Computed values

| Formula | Symmetry | Theory | Result |
|---|---|---|---|
| CoFeAlO4 | P4122 | r2SCAN+U | 3d-projected electron count per Co site in the occupied bands 7.2; band center ε_3d − E_VBM of occupied Co states -2.78 eV; 3d-projected electron count per Fe site in the occupied bands 5.6; band center ε_3d − E_VBM of occupied Fe states -6.31 eV; 3p-projected electron count per Al site in the occupied bands 0.6; band center ε_3p − E_VBM of occupied Al states -4.98 eV |
| LaMgCu2Zn | I-4m2, tetragonal | DFT (r2SCAN) | 3d-projected electron count per Zn site in the occupied bands 10; band center ε_3d − EF of occupied Zn states -7.33 eV |
| BiCdIrO6 | P-31c, trigonal | DFT (r2SCAN) | 5d-projected electron count per Ir site in the occupied bands 6.1; band center ε_5d − E_VBM of occupied Ir states -4.63 eV; 2p-projected electron count per O site in the occupied bands 4.9; band center ε_2p − E_VBM of occupied O states -3.27 eV |
| C9H17B9FeO2 | P-1, triclinic | r2SCAN+rVV10 | 2p-projected electron count per C site in the occupied bands 2.7; band center ε_2p − E_VBM of occupied C states -5.38 eV; 2p-projected electron count per O site in the occupied bands 4.4; band center ε_2p − E_VBM of occupied O states -6.55 eV |
| MgNiGe | I4/mmm, tetragonal | DFT (r2SCAN) | 3d-projected electron count per Ni site in the occupied bands 9.0; band center ε_3d − EF of occupied Ni states -2.14 eV; 4s-projected electron count per Ge site in the occupied bands 1.6; band center ε_4s − EF of occupied Ge states -9.03 eV; 4p-projected electron count per Ge site in the occupied bands 3.7; band center ε_4p − EF of occupied Ge states -3.33 eV |
| Ba8Cu8O19 | P1, triclinic | DFT (r2SCAN) | 5p-projected electron count per Ba site in the occupied bands 5.9; band center ε_5p − EF of occupied Ba states -11.60 eV; 3d-projected electron count per Cu site in the occupied bands 9.1; band center ε_3d − EF of occupied Cu states -3.50 eV; 2p-projected electron count per O site in the occupied bands 5.2; band center ε_2p − EF of occupied O states -2.93 eV |
| Y3AgSnS7 | P6_3, hexagonal | DFT (r2SCAN) | 3p-projected electron count per S site in the occupied bands 4.7; band center ε_3p − E_VBM of occupied S states -2.43 eV |
| MgZrSn | Pnma, orthorhombic | DFT (r2SCAN) | 4d-projected electron count per Zr site in the occupied bands 3.3; band center ε_4d − EF of occupied Zr states -1.76 eV; 5s-projected electron count per Sn site in the occupied bands 1.5; band center ε_5s − EF of occupied Sn states -8.34 eV; 5p-projected electron count per Sn site in the occupied bands 3.6; band center ε_5p − EF of occupied Sn states -3.03 eV |
| ZrTi5Zn6 | Immm, orthorhombic | DFT (r2SCAN) | 4d-projected electron count per Zr site in the occupied bands 3.7; band center ε_4d − EF of occupied Zr states -1.82 eV; 3d-projected electron count per Ti site in the occupied bands 3.2; band center ε_3d − EF of occupied Ti states -1.40 eV; 3d-projected electron count per Zn site in the occupied bands 9.9; band center ε_3d − EF of occupied Zn states -7.34 eV |
| NiAuS2 | R-3m, rhombohedral | DFT (r2SCAN) | 3d-projected electron count per Ni site in the occupied bands 8.5; band center ε_3d − EF of occupied Ni states -2.83 eV; 5d-projected electron count per Au site in the occupied bands 9.5; band center ε_5d − EF of occupied Au states -3.57 eV; 3p-projected electron count per S site in the occupied bands 4.6; band center ε_3p − EF of occupied S states -4.10 eV |
| AgTeBr4 | Cccm, orthorhombic | r2SCAN+rVV10 | 4d-projected electron count per Ag site in the occupied bands 9.9; band center ε_4d − EF of occupied Ag states -2.65 eV; 5s-projected electron count per Te site in the occupied bands 1.9; band center ε_5s − EF of occupied Te states -11.71 eV; 5p-projected electron count per Te site in the occupied bands 3.2; 4p-projected electron count per Br site in the occupied bands 5.3 |
| C9H13N5O6 | P-1, triclinic | r2SCAN+rVV10 | 2p-projected electron count per C site in the occupied bands 2.5; band center ε_2p − E_VBM of occupied C states -5.38 eV; 1s-projected electron count per H site in the occupied bands 0.6; band center ε_1s − E_VBM of occupied H states -6.48 eV; 2p-projected electron count per O site in the occupied bands 4.6; band center ε_2p − E_VBM of occupied O states -3.62 eV |
| RbK2Gd(AsO4)2 | P-3m1, trigonal | DFT (r2SCAN) | 2p-projected electron count per O site in the occupied bands 5.0; band center ε_2p − E_VBM of occupied O states -1.96 eV |
| TlNpO4 | C2/c, monoclinic | DFT (r2SCAN) | 6s-projected electron count per Tl site in the occupied bands 1.8; band center ε_6s − E_VBM of occupied Tl states -2.33 eV; 6p-projected electron count per Tl site in the occupied bands 0.5; band center ε_6p − E_VBM of occupied Tl states -2.78 eV; 6d-projected electron count per Np site in the occupied bands 1.7; band center ε_6d − E_VBM of occupied Np states -3.40 eV |
| YAcO2S | P4mm, tetragonal | DFT (r2SCAN) | 2p-projected electron count per O site in the occupied bands 4.8; band center ε_2p − E_VBM of occupied O states -2.14 eV; 3p-projected electron count per S site in the occupied bands 4.7; band center ε_3p − E_VBM of occupied S states -0.97 eV |
| Rb3WCl2F6 | P-3m1, trigonal | r2SCAN+U | 2p-projected electron count per F site in the occupied bands 5.5; band center ε_2p − E_VBM of occupied F states -5.01 eV |
| LaMg2In | P4/mmm | DFT (r2SCAN) | 5d-projected electron count per La site in the occupied bands 2.9; band center ε_5d − EF of occupied La states -1.24 eV; 4f-projected electron count per La site in the occupied bands 0.1; band center ε_4f − EF of occupied La states -0.83 eV; 5s-projected electron count per In site in the occupied bands 1.4; band center ε_5s − EF of occupied In states -5.05 eV |
| RbOsTeO6 | P312, trigonal | DFT (r2SCAN) | 5p-projected electron count per Te site in the occupied bands 1.3; band center ε_5p − E_VBM of occupied Te states -6.48 eV; 2p-projected electron count per O site in the occupied bands 4.9; band center ε_2p − E_VBM of occupied O states -3.74 eV |
| Pd2Ag9Au | P-1, triclinic | DFT (r2SCAN) | 4d-projected electron count per Pd site in the occupied bands 9.5; band center ε_4d − EF of occupied Pd states -2.15 eV; 4d-projected electron count per Ag site in the occupied bands 9.9; band center ε_4d − EF of occupied Ag states -4.68 eV; 5d-projected electron count per Au site in the occupied bands 9.8; band center ε_5d − EF of occupied Au states -4.34 eV |
| FePdPtZn | I-4m2, tetragonal | DFT (r2SCAN) | 3d-projected electron count per Fe site in the occupied bands 6.5; band center ε_3d − EF of occupied Fe states -4.00 eV; 4d-projected electron count per Pd site in the occupied bands 9.4; band center ε_4d − EF of occupied Pd states -3.68 eV; 5d-projected electron count per Pt site in the occupied bands 9.2; band center ε_5d − EF of occupied Pt states -3.85 eV |
| sodium germanide (NaGe) | P2_1/c, monoclinic | DFT (r2SCAN) | 4s-projected electron count per Ge site in the occupied bands 1.6; band center ε_4s − E_VBM of occupied Ge states -7.21 eV; 4p-projected electron count per Ge site in the occupied bands 3.0; band center ε_4p − E_VBM of occupied Ge states -1.83 eV |
| Mn6AlP4 | P-6m2, hexagonal | DFT (r2SCAN) | 3d-projected electron count per Mn site in the occupied bands 5.9; band center ε_3d − EF of occupied Mn states -2.57 eV; 3p-projected electron count per Al site in the occupied bands 2.0; 3p-projected electron count per P site in the occupied bands 3.8; band center ε_3p − EF of occupied P states -5.13 eV |
| LaRhSn2 | Cmcm | DFT (r2SCAN) | 5s-projected electron count per Sn site in the occupied bands 1.4; band center ε_5s − EF of occupied Sn states -7.62 eV; 5p-projected electron count per Sn site in the occupied bands 2.6; band center ε_5p − EF of occupied Sn states -2.93 eV |
| Ce3FeAlS7 | P63 | DFT (r2SCAN) | 3p-projected electron count per S site in the occupied bands 4.7; band center ε_3p − E_VBM of occupied S states -3.36 eV |